DFT results

PBE gives VSi (Cmmm) (on the lattice of TiSi) a DOS near EF (about ±0.2 eV) of 1.006 states/eV per atom.